{"compound": "Li2TiS3", "space_group": "C2/m, No. 12", "method": "HSE06", "computed least direct gap [eV]": 1.77}
{"compound": "silicon carbide (SiC)", "space_group": "P63, No. 173", "method": "HSE06", "computed least direct gap [eV]": 3.38, "density [g/cm³]": 3.20, "energy above competing phases [meV/atom]": 39, "experiment": "SiC (alpha, wurtzite, P63mc): density 3.21 g/cm³ (300 K); SiC (cubic, F-43m): smallest direct gap 6.0 eV (300 K)"}
{"compound": "scandium(III) oxide (Sc2O3)", "space_group": "Pna21, No. 33", "method": "r²SCAN", "computed least direct gap [eV]": 4.80, "experiment": "Sc2O3 (Ia-3): band gap 5.7 eV"}
{"compound": "TiNb2SbTe6", "space_group": "Fmm2", "method": "HSE06", "computed least direct gap [eV]": 0.99}